- ZnO (zinc oxide), P substituting for O (PO), M_tot = 1 μ_B at q = +2, M_tot = 0 μ_B at q = +1: HISS (remark: one charge is never the lowest (negative U); from an extrapolated curve; such barriers missed their lab check, and real ones can be far lower) classical h⁺ capture barrier (CCD curve crossing, q_initial = +1) 0.15 eV
- amorphous oxide of In and Ga in the atomic ratio 1:5, Ga atom (bonded to 4 O; 3.87 Å from the defect) at an O vacancy (charge 0; the missing O was bonded to 1 In and 2 Ga; nearest metals Ga at 1.4 Å, In at 1.7 Å, Ga at 2.6 Å, Ga at 3.5 Å and Ga at 3.5 Å): HSE06 on r²SCAN geometries (remark: such values missed their lab check; a learned potential made the glass; includes a lasting rearrangement of the glass) ⁷¹Ga quadrupole coupling C_Q (eQV_zz/h) -15.2 MHz
- hydroxylated monoclinic ZrO2(001), with 7.5 bridging OH per nm², band of the antisymmetric Zr-O stretch of O bonded to Hf and two Zr (mixed with the skeletal bend at Hf bonded to three Cl and three O; one mode per cell) at the reacting site after the step O-H* + HfCl4 → O-HfCl3* + HCl, 1.1 nm² cell: GGA-PBEsol (remark: not checked against measurements; the product may have lower forms; less sure, as it couples to atoms that were held; rough, from few k-points) total in-plane IR intensity per cell (both components added) 230 km/mol
- CH3CH(CH3)OH(a) → CH3C(CH3)OH(a) + H(a) on the Mo(110) surface with a preadsorbed iodine density of 5.3 atoms/nm², slab cell with a surface area of 1.12 nm²: RPBE//rev-vdW-DF2 (remark: the layer rearranges into a higher form than its reference, and a lower one may exist) ETS − E(gas-phase reactant) 2.55 eV, TS energy shift, covered minus clean surface, gas-referenced 1.58 eV